Computed values

compound & symmetry & system & method & result \\
\hline
SrCaSnPbTe4 & P2/m & +3% uniaxial strain along [010] & HSE06 & distance from lead to the furthest atom in its first coordination sphere 3.309 Å; average Poisson strain -0.866 % \\
PbSi5 & #42 & at 1 GPa & r2SCAN & distance from lead to the furthest atom in its first coordination sphere 2.680 Å; relative volume change -1.366 % \\
PbGe3O8 & #12 & [010] axis strained uniaxially by +0.8% & r2SCAN & distance from lead to the furthest atom in its first coordination sphere 2.137 Å; average Poisson strain -0.295 % \\
PbSiC2 & #25 & at 2 GPa & r2SCAN+rVV10 & distance from lead to the furthest atom in its first coordination sphere 2.663 Å; relative volume change -3.556 % \\